Simulation summary

rev-vdW-DF2 gives S-site In in free-standing 2H-WS2 single layer (remark: a lower bound, as the guest's own compounds aren't counted; not checked against measurements) a formation energy when neutral (W-rich, with In from solid In) of 1.95 eV and a formation energy when neutral (S-rich, with In from solid In) of 3.19 eV.

hybrid DFT (HSE06) predicts that Re on W's site beside O on Se's site in free-standing monolayer 2H-WSe2 (remark: a hybrid suits the metal reservoir poorly; a lower bound, as the guest's own compounds aren't counted; not checked against measurements) has a formation energy when neutral (W-rich, with Re from hcp Re and O from O2 gas) of -0.70 eV and a formation energy when neutral (Se-rich, with Re from hcp Re and O from O2 gas) of -1.68 eV.